[DFT (r2SCAN)] monoclinic Hg5Cd5Te2S8 [#4]: E_f = -0.49 eV/atom
[DFT (r2SCAN)] rhombohedral CoS [#160]: maximum local magnetic moment = 0.59 Bohr magnetons, saturation magnetisation μ_0M_s = 0.00 T, abs((N_↑ − N_↓)/(N_↑ + N_↓)) at E_F = 0.00 %, E(lowest non-FM order) − E(FM) = -6 meV per magnetic atom
[DFT (r2SCAN)] GaVO4 [I-43d]: area-averaged γ of the equilibrium crystal shape (ECS) = 0.65 J m-2, largest {hkl} Wulff area fraction = 100 %, flatness of the equilibrium crystal habit = 1, Wulff shape elongation = 1, Wulff crystal sphericity = 0.90, E_f of a 5 nm nanoparticle = -2.192 eV/atom
[RPBE] monoclinic TlCu6Pd25S14(001) surface [#8]: RPBE ΔE_ads(*H) = -0.01 eV